* bare TiN(100) substrate compared with an amorphous Si₃N₄ substrate exposing 4.3 NH₂ and 4.3 NH sites per nm², initial uptake of (2,4-dimethylpentadienyl)(ethylcyclopentadienyl)ruthenium after the inhibitor bis(dimethylamino)dimethylsilane (100 Pa; a layer with a one-molecule gap in each cell wherever it stays), precursor at 10 Pa: transition-state theory on optB88-vdW//r²SCAN+rVV10 (no better than guessing on published processes) (remark: r2SCAN+rVV10 missed its lab check on sticking probabilities; first steps on ideal surfaces, not a film's selectivity; one patch of a glass that a learned potential made; the slab has a lower form; this approach missed its lab check on selectivity; uptake on Si3N4 may be too low; uptake on TiN(100) is rough) log10 of the uptake rate on TiN(100) over that on Si3N4 (250 °C) -4.9